| Crystal | System | Theory | Remark | Result |
|---|---|---|---|---|
| vacancy-compensated Al-doped rocksalt Zn0.67Mg0.33O (Al on 12.5% and vacancies on 6.25% of all cation sites) | σ = 0, single SQS configuration, Zn23Mg16Al6O48 | PBEsol | the same calculation in r2SCAN+rVV10 missed its lab check | total energy relative to the wurtzite structure -5.4 meV per formula unit |
| a Si dangling bond (backed by two Si and one O) near the interface of HfO2 on Si(001) | 0.4 Å into the Si from interface 1, the upper (001) face of Si against HfO2, total charge 0, reaction: Si-H + HF → Si-F + H2 | r²SCAN + transition-state theory with a kT/h prefactor | one path at one site in one model; not checked against measurements | decadic logarithm of the forward rate constant in 1/s, corrected for zero-point energy, at 125 °C 5.9; decadic logarithm of the forward rate constant in 1/s, corrected for zero-point energy, at 400 °C 9.0; decadic logarithm of the ZPVE-corrected rate constant of the reverse reaction in s⁻¹ at 125 °C -8.4; decadic logarithm of the ZPVE-corrected rate constant of the reverse reaction in s⁻¹ at 400 °C 0.5 |
| the reaction Rh(CH3C(O)CHC(CH2)O)(acac)* → Rh(acac)* + CH3C(O)CHC(CH2)O* on Rh(100) | acac: acetylacetonate | r²SCAN+rVV10//rev-vdW-DF2 | this method puts whole depositions too far uphill | energy of reaction with all species adsorbed separately -0.29 eV |
| dissociation step H2(a) → 2 H(a) over Mo(110) with an adlayer of 1.8 CH2CHCHCH2 per nm² | in-plane cell area 1.12 nm² | rev-vdW-DF2 | this method missed its lab check on clean surfaces' barriers; the layer has a lower arrangement that the search missed; the clean surface's value is doubtful | transition-state energy relative to that on the clean surface, both referenced to the gas phase 0.02 eV |
| amorphous Ga-Zn-O with Ga:Zn = 1:1 | Ga atom (bonded to 4 O at 1.83 to 1.86 Å) (the higher in coupling of 2 such), defect-free quenched configuration #6 | HSE06 on r²SCAN geometries | such values missed their lab check; a learned potential made the glass | ⁷¹Ga quadrupole coupling constant (C_Q) -9.0 MHz |
| clean Ge(001)-(2×1) apart from the reaction site | reaction AsHC(CH3)3* → AsH* + H* + CH2C(CH3)2(g) (β-hydride elimination; the group's β H atom goes to a surface Ge atom that is two bonds from its site) at the two atoms of one dimer (Ge-AsHC(CH3)3 and Ge-H), A = 2.56 nm² per surface cell | rev-vdW-DF2//r²SCAN+rVV10 | not checked against measurements; a lower path may exist | Ea 2.18 eV; reverse activation barrier measured from the adsorbed final state 1.37 eV |
| W vacancy (V_W) close to the interface between amorphous Al2O3 and the underlying monolayer WSe2 | monolayer WSe2 side of interface 2, 3.2 Å in, site with 6 Se neighbours | HSE06+D3(BJ) | one site in one model; a metastable level; includes a wider rearrangement of the stack; the carrier is trapped on other atoms nearby; not converged with the cell's size; a broken-symmetry spin state; this method missed its lab check; includes rebonding | Franck–Condon level for the -2 → -3 charge change, measured up from the VBM of monolayer WSe2 1.83 eV; E_rel (q: -2 → -3, after the vertical transition) 0.84 eV; Franck–Condon level for the -3 → -2 charge change, measured up from the VBM of monolayer WSe2 1.15 eV; ΔQ (-2/-3) 8.6 amu^½ Å |
| an O vacancy with added H and F near the interface of SiO2 on Si(001) (model 2) | 0.8 Å into the Si from interface 1 | r2SCAN | one site in one model; not checked against measurements | passivation reaction energy (negative = exothermic) with H2 and F2 molecules as reservoirs, EF at mid-gap of Si -3.80 eV; passivation reaction energy (negative if exothermic) from HF (Fermi level at mid-gap of Si) -0.99 eV |